Computed values

tetragonal (P42/nmc) HfO2 with Si on 12.5% of the cation sites, the dopants occupying adjacent cation planes in turn, normal to the c axis of the polar phase (fully relaxed Hf28Si4O64 supercell) was studied in HSE06 (remark: not checked against measurements; the tetragonal cell is distorted, and is tetragonal only on average), where its shortest cell edge in the pseudocubic setting equals 5.006 Å, its intermediate pseudo-cubic cell parameter equals 5.007 Å and its pseudocubic long-axis length equals 5.230 Å.